Simulation summary

[PBEsol on HSE06 geometries] w-aluminum nitride, Os_{Al}, charge state +3, S = 1, approximately C_3v symmetry: total net spin on aluminum atoms = 0.18 electrons, total net spin on nitrogen atoms = 0.80 electrons, total net spin on osmium atoms = 1.02 electrons
[DD-PBE0 on HSE06 geometries] ferroelectric orthorhombic hafnium oxide, nearest-neighbor Al_{Hf}–v_{O} pair, defect charge 0, S = 1/2, O position (4 × Hf, d_avg = 2.18 Å), ~C1 point symmetry (remark: the electron may be partly the host's own): total net spin on aluminum atoms = 0.00 electrons, total net spin on hafnium atoms = 0.67 electrons, total net spin on oxygen atoms = 0.33 electrons
[DD-PBE0 on HSE06 geometries] 4H-silicon carbide (P6₃mc), nearest-neighbor Al_{Si}–Cl_{C} pair, 4H phase, S = 1/2 center at the C h site and Si k site, net charge -1 e, local symmetry close to C1: total net spin on aluminum atoms = 0.00 electrons, total net spin on carbon atoms = 0.30 electrons, total net spin on chlorine atoms = 0.02 electrons, total net spin on silicon atoms = 0.69 electrons
[HSE06 hybrid DFT] theta-alumina, nearest-neighbor Ga_{Al}–v_{Al} pair, charge state -2, total spin 1/2, Al sites with CN = 4 (avg. Al–O 1.77 Å) and CN = 4 (avg. 1.77 Å), point group ≈ C1: total net spin on aluminum atoms = -0.01 electrons, total net spin on gallium atoms = 0.00 electrons, total net spin on oxygen atoms = 1.01 electrons
[HSE06 hybrid DFT] rutile tin dioxide, nearest-neighbor Al_{Sn}–F_{O} pair, +1 charge state, S = 1/2, symmetry close to Cs: total net spin on aluminum atoms = -0.01 electrons, total net spin on fluorine atoms = 0.00 electrons, total net spin on oxygen atoms = 1.02 electrons, total net spin on tin atoms = -0.01 electrons